Q: What does LC-ωPBE-D3(BJ)/SMD//B3LYP-D4 give for the Si-O hydrolysis step in acidic wet etching of SiO2 (modeled by the Si(OH)3-OSi(OH)3 cluster) with aqueous H3O⁺ (6 additional explicit H₂O, etchant at 1 mol L⁻¹, associative reaction path) (remark: this method missed its lab check; in ωB97M-V/SMD it lies below a neighboring minimum, so is no barrier from that side; probably too high, as the hydronium must stay beside the bond)?
A: The ΔG‡(TS1) vs. separated reactants (Si–O formation, 25 °C) is 59.9 kJ/mol.

Task: estimate the r²SCAN+rVV10 result for tetragonal PbTiO3:W (W_Ti at a head-to-tail 90° DW, wall plane (101)) (+2 charge state, defect on the (0.5, 0.5, 0.5) site of the nonpolar parent phase's unit cell, one defect for every 89 Å² of wall) (remark: not checked against measurements; the periodic cell distorts the wall's potential step; uncorrected for its images' field, which can attract the wall).
Answer: defect binding energy at the domain wall, where positive values favor binding 0.103 eV and magnitude of ΔE between the domains on either side of the wall 0.001 eV

Q: What does rev-vdW-DF2 give for the reaction Mo(cyclo[CCHCHCHCH])(Cp)* → Mo(Cp)* + cyclo[CCHCHCHCH]* on Mo/N-terminated β-Mo2N(001) (remark: this method puts whole depositions too far uphill; an adsorbate's ring lies on the surface, and has nearly left its metal)?
A: The reaction energy E_rxn, non-interacting separate adsorbates is 0.40 eV.

Task: estimate the ωB97X-D3(BJ) (ωB97X-V for some structures) result for the vapor-phase ligand metathesis of Co(CH2CHCH2)(CO)3 with BCl3 giving CoCl(CO)3 and BCl2CH2CHCH2.
Answer: entropy of the singlet transition state for step 2 of 2 relative to the separated reactants at 298 K and 1 bar -174.8 J/(mol K) and ΔE_ZPE (separated reactants → transition state of singlet step 2 of 2) 2.9 kJ/mol

Task: estimate the LAK ΔSCF on r²SCAN geometries result for a Zr atom (bonded to 1 H at 2.05 Å and 6 O at 2.13 to 2.40 Å; bonded to the added H; 2.5 Å into the orthorhombic Hf0.5Zr0.5O2 from the electrode's outer plane that the polarization points towards) at interstitial H (1.8 Å into the orthorhombic Hf0.5Zr0.5O2 from the electrode's outer plane that the polarization points towards) in a stack of orthorhombic Hf0.5Zr0.5O2 sandwiched between two TiN(111) electrodes (remark: atoms' shifts narrowly missed their lab check; one small model of the interface; the stack's own moments are left out; a final state screened by an electron from the metal, up to 1 eV under the poorly screened one; the oxide's binding energies are probably too high).
Answer: ΔE_B(Zr 3d) relative to ZrF4 vapor (solid referred to the Fermi level, vapor to the vacuum level) -10.04 eV

Task: estimate the r²SCAN result for a Zn atom (bonded to 4 O; 3.29 Å from the defect) at interstitial H (charge -1; as a hydroxyl; nearest metals Zn at 2.2 Å, Zn at 2.5 Å, Ga at 2.5 Å, Ga at 2.7 Å and Ga at 2.7 Å) in non-crystalline Ga-Zn oxide of metal composition Ga:Zn = 2:1 (remark: not checked against measurements; a learned potential made the glass; the structure isn't a minimum in HSE06; metals trap two of the electrons; includes a lasting rearrangement of the glass; without the cell's charged background, about 0.2 eV higher per unit of positive charge; with the core hole its sign may differ).
Answer: Zn 1s XPS binding energy shift (initial-state approximation) referenced to the mean of all Zn sites in the defect-free film 0.37 eV and initial-state Zn 1s core-level binding energy shift relative to the same atom in the defect-free structure -0.01 eV

Task: estimate the r²SCAN result for the complex formed by interstitial H and Mg at the In position in ZB indium phosphide (defect charge of 0) (remark: such values missed their lab check, which had only other elements; one k-point can split like atoms by about 0.3 eV).
Answer: defect-induced change in the 2p binding energy of one phosphorus atom 2.4 Å from the center of the defect (initial-state model, relative to the perfect crystal) 0.54 eV, ΔE_B(P 2p) relative to the perfect crystal (initial state, mean of 3 atoms 2.8 Å from the defect centre) -0.39 eV, ΔE_B(In 3d) relative to the perfect crystal (initial state, mean of 3 atoms 3.9 Å from the defect centre) 0.09 eV, ΔE_B(In 3d) relative to the perfect crystal (initial state, mean of 4 atoms 4.2 Å from the defect centre) -0.03 eV and ΔE_B(In 3d) relative to the perfect crystal (initial state, mean of 3 atoms 4.6 Å from the defect centre) -0.05 eV

Task: estimate the HSE06-D3(BJ)//r²SCAN+rVV10 with a CCSD(T) cluster correction result for the reaction O-BMe2* + NH3 → O-BMe(NH2)* + CH4 (co-reactant's ligand exchange; following O-H* + BMe3 → O-BMe2* + CH4; the grafted B is bonded to one O of the surface) on (101) face of α-cristobalite (SiO2) bearing 4.9 single silanols (≡Si–OH) per square nanometre (1.63 nm² supercell) (remark: not checked against measurements).
Answer: E(pre-reaction complex) − E(surface) − E(gas-phase reactant) -1.01 eV, reaction energy with reactants and products at infinite separation -1.26 eV, net energy change for adsorption plus surface reaction, starting from separated reactants and excluding product desorption -1.45 eV and ΔE for desorption of the volatile product 0.19 eV

Task: estimate the HISS result for interstitial H next to interstitial O in 4H-SiC [P63mc] (net spin 1 μB at charge 0 and 0 μB at charge -1, in a metastable form at charge -1) (remark: one charge is never the lowest (negative U); this method missed its lab check).
Answer: trap level E_t − E_v (0/-) 3.52 eV and trap depth E_c − E_t (0/-) 0.16 eV

Task: estimate the r²SCAN result for a Zn atom (bonded to 5 O; 3.56 Å from the defect) at interstitial H (charge -1; as H on metal; nearest metals Zn at 1.6 Å, Zn at 1.9 Å, In at 2.2 Å, Zn at 3.0 Å and In at 3.4 Å) in non-crystalline In-Zn oxide of metal composition In:Zn = 1:2 (remark: not checked against measurements; a learned potential made the glass; usually not the lowest form at this charge; without the cell's charged background, about 0.2 eV higher per unit of positive charge; with the core hole its sign may differ).
Answer: Zn 1s XPS binding energy shift (initial-state approximation) referenced to the mean of all Zn sites in the defect-free film 0.10 eV and initial-state Zn 1s core-level binding energy shift relative to the same atom in the defect-free structure -0.41 eV

Task: estimate the DD-PBE0 on HSE06 geometries result for Hg at the Al position in α-aluminum oxide [R-3c, no. 167] (charge 0, spin 1/2, about C1 symmetry, nucleus: O with 3 Al at 1.82 to 1.94 Å and 1 Hg at 2.08 Å, 3.0 Å from the atom with the most spin).
Answer: ¹⁷O isotropic hyperfine coupling constant -14.4 MHz, anisotropic ¹⁷O hyperfine coupling constant b (A∥ = a + 2b) -16.3 MHz and site spin magnetisation (Voronoi-cell integration) 0.086 electrons

Q: What does r²SCAN give for a Zn atom (bonded to 4 O; 3.33 Å from the defect) at an O vacancy with one H 4.2 Å away (charge -1; as H on metal; the missing O was bonded to 2 In, 1 Ga and 1 Zn; the metals nearest to the vacant site are In at 1.6 Å, In at 2.0 Å, Zn at 2.2 Å, Ga at 3.3 Å and Ga at 3.4 Å) in amorphous-phase InGaZnO4 (remark: such values missed their lab check; a learned potential made the glass; metals trap two of the electrons, and in HSE06 such forms are almost never as stable as charge +1)?
A: The electric quadrupole interaction constant C_Q(⁶⁷Zn) is 18.8 MHz and the quadrupolar asymmetry parameter η_Q is 0.20.

Task: estimate the r²SCAN on HSE06 geometries result for the complex formed by interstitial Li and Cd at the Ga position in hexagonal gallium nitride (charge +1, spin 1/2, about Cs symmetry, nucleus: N with 3 Ga at 1.94 to 1.95 Å and 1 Cd at 2.19 Å, with the most spin) (remark: in a test radical the isotropic part was over 25% off the all-electron value).
Answer: ¹⁴N isotropic hyperfine coupling constant 18.0 MHz and axial part b of the ¹⁴N hyperfine interaction (A∥ = a_iso + 2b) 13.6 MHz

Q: What does harmonic transition-state theory on rev-vdW-DF2 give for the reaction BH3* → BH2* + H* on Rh(111) precovered with 1.9 acac per nm² (1.57 nm² cell, acac: acetylacetonate) (remark: this method missed its lab check on clean surfaces' barriers; any barrier to entering the layer is left out)?
A: The log10 γ (reaction probability per gas-phase collision with the surface, no blocking by the layer, 300 °C) is 0.0.

Q: What does rev-vdW-DF2//r²SCAN+rVV10 give for the etch step (*Si)2SiCl2 + Cl2(g) → (*Si)SiCl3 + *SiCl (Cl2 breaking the Si-Si back bond; once the site has reacted with 1 Cl2) on Cl/Si0.5Ge0.5(100)-(2×1) at a coverage of one Cl on each dimer atom (initial d(Si–Cl) = 2.04 and 2.06 Å, d(Si–Si) = 2.33 and 2.33 Å at the reacting Si, 2.33 Å bond cleaved, 1.22 nm² supercell) (remark: r2SCAN+rVV10 missed its lab check on barriers; a higher saddle may lie on the way; a lower path may exist; includes the strain of a crowded layer; one random arrangement of the alloy)?
A: The activation energy from the adsorbed state is 0.85 eV, the transition-state energy relative to the separated reactants is 0.65 eV, the reverse barrier height is 3.08 eV and the overall E_a (max. rise from any state to a later state) is 0.85 eV.

Q: What does HSE06 ΔSCF on r²SCAN+rVV10 geometries give for a Cl atom (in Cl4Nb; bonded to Nb, and to Hf of the surface; one of 3 alike) of reacted NbCl5 (split into Cl4Nb (on Hf and O) and Cl (on Hf)) on bare monoclinic HfO2(-111) (coverage 0.76 per nm²) (remark: its lab check passed, but had no case like this; other products may be lower)?
A: The E_B(Cl 2p3/2) (adsorbate-free surface E_vac = 0, calibrated to one experimental line) is 203.96 eV.

Q: What does r²SCAN give for an O atom (bonded to 3 Ga; 2.52 Å from the defect) at interstitial H (charge +1; as a hydroxyl; nearest metals Ga at 2.3 Å, In at 2.4 Å, Ga at 2.5 Å, In at 2.7 Å and Ga at 2.8 Å) in non-crystalline In-Ga oxide of metal composition In:Ga = 1:5 (remark: such values missed their lab check; a learned potential made the glass)?
A: The ¹⁷O C_Q is 4.53 MHz and the quadrupolar asymmetry parameter η_Q is 0.67.

Q: What does HSE give for Cr at the Ti position in rutile (titanium dioxide) (charge -1, spin 3/2, about D2h symmetry, nucleus: O with 2 Ti at 1.89 to 1.94 Å and 1 Cr at 1.98 Å, 1.98 Å from the atom with the most spin, mean of 4 alike)?
A: The ¹⁷O A-tensor eigenvalue of smallest magnitude is 1.38 MHz, the principal component of A(¹⁷O) with the second-largest magnitude is 1.48 MHz, the ¹⁷O principal hyperfine coupling constant (largest in magnitude) is 4.86 MHz and the core spin-polarisation contribution to A_iso(¹⁷O) is -0.08 MHz.

Task: estimate the r²SCAN with semicore states result for an In atom (bonded to 5 O at 2.11 to 2.19 Å) in In-Ga-Zn oxide (amorphous, 2:3:1 metal atomic ratio) (pristine, quenched model 6) (remark: such values missed their lab check, which had only other elements; a learned potential made the glass).
Answer: QCC C_Q for In-115 354 MHz

Q: What does harmonic transition-state theory on r²SCAN+rVV10//rev-vdW-DF2 give for SiH3CH3(a) → CH3(a) + SiH3(a) on Si-terminated CoSi2(111) with 6.3 adsorbed CH2CHCH2 per nm² (surface cell area 1.12 nm²) (remark: the same calculation in rev-vdW-DF2 missed its lab check on clean surfaces' barriers; the barrier may be too high, as the path starts above the reactants' lowest state; a structure isn't fully relaxed; the surface itself rearranges; the layer rearranges into a higher form than its reference, and a lower one may exist; the search may have missed a lower arrangement of the layer; the barrier may be too low, as DFT didn't follow the whole path)?
A: The log10 γ (reaction probability per gas-phase collision with the surface, no blocking by the layer, 300 °C) is -30.8.

Task: estimate the r²SCAN + Kubo-Greenwood on PBEsol geometries result for randomly placed F atoms on Ir sites in iridium [Fm-3m, no. 225] (12.0 defects per 100 lattice sites, static lattice, directionally averaged) (remark: the lattice partly rebuilt itself on relaxing).
Answer: residual (zero-temperature) resistivity 56.7 μΩ-cm and concentration-normalised residual resistivity of the defects 4.7 μΩ cm per % of sites

Q: What does GGA-PBEsol give for adsorbed atomic P on the (111) surface of copper [Fm-3m, no. 225] (P adsorbed at the A-type step (close-packed, square microfacet) of unreconstructed (557), terrace width 12.4 Å, 7.6 Å of step per P, coordinated to 2 Cu at the step foot, 2 at the step edge and 1 on the terrace)?
A: The height relative to the unrelaxed step edge is -0.28 Å, the signed horizontal distance from the ideal, unrelaxed step edge (downhill positive) is 1.89 Å and the d_min(P-Cu) is 2.28 Å.

Task: estimate the PBE0-D4//rev-vdW-DF2 result for the sublimation 1/2 Ga2(C5H9O2)2(C4H9)4(s) → GaC13H27O2(g) (C5H9O2 has SMILES [O-]CC1CCCO1, C4H9 has SMILES [CH2-]C(C)C) (molecular crystal, space group P-1, 1 formula unit per primitive cell, hypothetical packing copied from the Al analogue) (remark: the same calculation in rev-vdW-DF2 missed its lab check on differences between like compounds).
Answer: sublimation energy excluding zero-point and thermal contributions 143.8 kJ/mol and Δ_subH at 298 K 139.5 kJ/mol

Q: What does B3LYP-D4/C-PCM with 12 explicit outer waters give for aqueous-phase [Ru(C2H3N3)2(OH)(H2O)3]2+ (octahedral, doublet, ligand bound by 2 ring N, protonated at ring N ×2; ligand, in any protonation state: 1,2,4-triazole)?
A: The mean coordination bond length ⟨Ru–N(ring)⟩ is 2.029 Å, the Ru–O(H) bond length (avg.) is 1.945 Å, the average Ru–OH₂ bond length is 2.120 Å, the hydrogen-bond number N_HB (donor: solute, acceptor: outer waters) is 7 and the number of HOH···solute hydrogen bonds from the outer waters is 4.

Task: estimate the PBEsol ΔSCF on r²SCAN+rVV10 geometries result for an N atom (in H3N2; bonded to H and N, and to 2 W of the surface) of the adsorbed product of the step N2H4 → NHNH2* + H* (N2H4 dissociates at a bond to H) on pristine W(110) (adsorption density 0.88 nm⁻²) (remark: its lab check passed, but had no case like this; the product may have lower forms).
Answer: N 1s BE (vs. E_F, one-point calibration to experiment) 399.67 eV

Task: estimate the r²SCAN+rVV10 result for a short-circuited RuO2(101)/AlN(0001)/RuO2(101) capacitor with a wurtzite film and O-terminated electrodes (8 cation planes thick, rutile RuO2 strained to fit the film, single domain, polarized from bottom to top, with one N vacancy in the outermost layer at the bottom interface, one per 50 Å², neutral cell, planes counted from the interface that the polarization points away from) (remark: not checked against measurements; an electrode reconstructed; the defect may be spread over several sites).
Answer: out-of-plane polar cation–anion displacement δ_z in cation plane 7 0.57 Å and out-of-plane polar cation–anion displacement δ_z in cation plane 8 0.57 Å

Task: estimate the GGA-PBEsol result for interstitial Sb in m-zirconium dioxide (most stable configuration on the diffusion path) (remark: a rival form or path lies close; not checked against measurements).
Answer: minimum principal component of the elastic dipole tensor, charge state -1, Fermi level at the valence band maximum (positive for expansion) 22.2 eV, intermediate principal value of the force dipole tensor (elastic dipole, positive for dilation of the crystal) in the -1 charge state, E_F at the valence band top 27.7 eV and most positive principal value of the elastic dipole tensor for charge state -1, Fermi level pinned at the VBM (positive for an expansive defect) 29.1 eV

Task: estimate the HSE06 on r²SCAN geometries result for zinc oxide [P63mc, no. 186] (WZ structure, constant hydrostatic P = 4 GPa, tension ∥ [0001], other σ_ij relaxed, σ and ε referenced to the hydrostatic state at P) (remark: on a coarse k-mesh that may miss the band edges).
Answer: bandgap at the r2SCAN peak stress 1.40 eV

Task: estimate the LC-ωPBE-D3(BJ)/SMD//B3LYP-D4 result for the SiH3-H + H2O2 + F⁻ reaction in water oxidizing the Si-H bond (stepwise oxidation mechanism, with 3 additional explicit waters, etchant as a preformed complex at 1 M) (remark: this method missed its lab check; the change with temperature is unreliable).
Answer: log10 of the Eyring rate constant per bond (s⁻¹) at 80 °C and 1 M preassociated etchant -9.1

Task: estimate the ωB97M-V/SMD//B3LYP-D4 result for Sc–N bond cleavage in Sc(OH)2(H2O)-NHSc(OH)2(H2O) (a cluster model of ScN) by HF2⁻ in aqueous solution (with 3 extra explicit water molecules and 1 M etchant, route where the new group first attaches to the metal) (remark: this method missed its lab check; the metal has fewer neighbors than in many solids, so may react far more easily than its film; the metal may hold too few waters; ωB97M-V's barriers on metals are below measured ones; forms with a further bridge, which can be much lower, were left out).
Answer: Gibbs energy of activation at 25 °C taken as the largest increase from the reactants or any preceding minimum 46.9 kJ/mol and log₁₀(k_TST/s⁻¹) per bond (25 °C, [etchant] = 1 M) 4.6

Q: What does PBEsol on HSE06 geometries give for Hg at the Si position in β-silicon nitride (charge 0, spin 1, about Cs symmetry, nucleus: Hg with 4 N at 2.04 to 2.16 Å, part of the defect, 2.16 Å from the atom with the most spin)?
A: The site spin magnetisation (Voronoi-cell integration) is 0.133 electrons.

Q: What does HSE06 on r²SCAN geometries give for a Zn atom (bonded to 4 O; to 5 O without the defect; 2.31 Å from the defect) at an O vacancy (charge +2; the missing O was bonded to 2 In, 1 Ga and 1 Zn; nearest metals In at 2.1 Å, Zn at 2.3 Å, Ga at 2.5 Å, In at 2.7 Å and In at 3.4 Å) in In-Ga-Zn oxide (amorphous, 4:2:3 metal atomic ratio) (remark: such values missed their lab check; a learned potential made the glass)?
A: The electric quadrupole interaction constant C_Q(⁶⁷Zn) is 31.3 MHz.